DFT results

GGA-PBEsol predicts that AlBAs<sub>2</sub> in P-4m2 has a second-order elastic constant C<sub>33</sub> of 188.3 GPa, a second-order elastic constant C<sub>44</sub> of 72.61 GPa, a Poisson's ratio (Hill) of 0.235, a Vickers hardness H<sub>V</sub> from an empirical formula of 9.293 GPa, a polycrystalline P-wave velocity of 6.417 km/s and a shear sound speed (polycrystalline) of 3.775 km/s.

GGA-PBEsol predicts that PtCdF<sub>6</sub> in R-3 has a second-order elastic constant C<sub>33</sub> of 60.56 GPa, a second-order elastic constant C<sub>44</sub> of 29.23 GPa, a Poisson's ratio (Hill) of 0.279, a polycrystalline P-wave velocity of 2.815 km/s, a shear sound speed (polycrystalline) of 1.558 km/s and an elastic Debye temperature θ<sub>D</sub> of 215.2 K.

r²SCAN predicts that HfTa<sub>3</sub>C<sub>4</sub> in I4/mmm has a second-order elastic constant C<sub>33</sub> of 692.4 GPa, a second-order elastic constant C<sub>44</sub> of 194.7 GPa, a Poisson's ratio (Hill) of 0.212, a polycrystalline P-wave velocity of 6.637 km/s, a shear sound speed (polycrystalline) of 4.012 km/s and an elastic Debye temperature θ<sub>D</sub> of 586.8 K.

GGA-PBEsol gives Mo<sub>2</sub>NbCN<sub>2</sub> in P-6m2 a second-order elastic constant C<sub>33</sub> of 844.3 GPa, a second-order elastic constant C<sub>44</sub> of 225.1 GPa, a ħω_p (directional average) of 4.175 eV, an in-plane Drude plasma frequency of 4.340 eV, a Drude plasma frequency for light polarized along c of 3.821 eV and a product of resistivity and electron mean free path, averaged over directions of 14.05 10⁻¹⁶ Ω m².